Calculated properties

According to PBEsol, cubic AlCMn3 in Pm-3m (5 GPa) has a density of states N(E) averaged over approximately EF ± 0.2 eV of 0.731 states/eV per atom, a spin polarization near the Fermi level of -39.27 % and a maximum site-projected spin moment of 1.218 Bohr magnetons. As measured, AlCMn3 (perovskite type, Pm-3m) at ambient pressure has an ordered moment of 1.25 μB (for Mn).

According to r²SCAN, monoclinic C2N4Nb3Ta3 in Cm (biaxial ε∥ = -1%, (001) plane) has a density of states N(E) averaged over approximately EF ± 0.4 eV of 0.319 states/eV per atom.

According to GLLB-SC, hexagonal GeSb4Te7 (biaxial ε∥ = +1%, (0001) plane) has a theoretical min. direct gap of 0.273 eV.

At the EAM (force field) level, tetragonal CoNi6Pt in P4/mmm shows a c44 of 112.4 GPa.